DFT results

| Formula | Space group | System | Method | Remark | Result |
|---|---|---|---|---|---|
| Zr4NiP | P4/mcc | (101) surface, 6.1 Å film | DFT (r2SCAN) | - | N(E) within ~0.2 eV of E_F 1.026 states/eV per atom |
| Ca2Pd2Bi | C2/c, No. 15 | - | vdW-DF3-opt1 | - | N(E) within ~0.2 eV of E_F 0.466 states/eV per atom |
| MnRuSe2 | P-4m2, No. 115 | ultrathin sheet, N = 4 layers | r²SCAN+D3(BJ) | doubtful | N(E) within ~0.2 eV of E_F 0.449 states/eV per atom; DOS spin polarization near E_F 19.13 %; largest on-site spin moment 3.401 μ_B |
| (010) Fe3CoNi6 surface | P2_1/m, No. 11 | t_film = 6.0 Å | hybrid DFT (HSE06) | - | N(E) within ~0.2 eV of E_F 0.217 states/eV per atom; DOS spin polarization near E_F 27.58 %; largest on-site spin moment 3.420 μ_B |
| TiZn3 | - | (0001) slab, thickness ≈ 8 Å, Ag substituted for the outermost Zn | DFT-PBEsol | - | N(E) within ~0.2 eV of E_F 0.793 states/eV per atom |
| VCr | Fd-3m | - | hybrid DFT (HSE06) | - | N(E) within ~0.2 eV of E_F 0.787 states/eV per atom; average band velocity magnitude at E_F 5.377 10⁵ m/s |
| (110) Hf2MnIr surface | P4/mmm, No. 123 | t_film = 4.5 Å | DFT (r2SCAN) | - | N(E) within ~0.2 eV of E_F 0.788 states/eV per atom; DOS spin polarization near E_F -17.89 %; largest on-site spin moment 3.415 μ_B |
| Rh4Al | I4/m, No. 87 | - | DFT-PBEsol | - | N(E) within ~0.2 eV of E_F 0.982 states/eV per atom |
| TiRu3Al2 | - | (010) slab, ~13 Å thick ({110} of the parent cubic lattice), outermost Al replaced by Ge | HSE03 | - | N(E) within ~0.2 eV of E_F 0.296 states/eV per atom |
| TaNb2WC4 | R3m | (11-20) surface, 7.8 Å film | rev-vdW-DF2 | - | N(E) within ~0.2 eV of E_F 0.455 states/eV per atom |
| (001) FeCoNi surface | Pnma, No. 62 | t_film = 7.4 Å | hybrid DFT (HSE06) | - | N(E) within ~0.2 eV of E_F 0.257 states/eV per atom; DOS spin polarization near E_F -3.80 %; largest on-site spin moment 3.408 μ_B |
| (110) HfMoSi4 surface | P4/mmm, No. 123 | t_film = 9.1 Å | mBEEF | - | N(E) within ~0.2 eV of E_F 0.474 states/eV per atom |
| TaGa2Al | - | (100) slab, ~11 Å thick ({110} of the parent tetragonal lattice), outermost Al replaced by Cd | DFT-PBEsol | - | N(E) within ~0.2 eV of E_F 0.489 states/eV per atom |
| Sc3AgIn2 | P4/mmm | - | rMS-RPBEl | - | N(E) within ~0.2 eV of E_F 0.726 states/eV per atom |
| (001) CaIrP surface | P2_13, No. 198 | t_film = 12.3 Å | hybrid DFT (HSE06) | - | N(E) within ~0.2 eV of E_F 0.382 states/eV per atom |
| (110) NbNiSn surface | F-43m, No. 216 | t_film = 8.4 Å | mBEEF | doubtful | N(E) within ~0.2 eV of E_F 0.486 states/eV per atom |